Simulation summary

PBEsol gives tetragonal ZrInN2 in No. 129 (2 + 2 superlattice) an electrical resistivity at 300 K of 26.9 μΩ cm.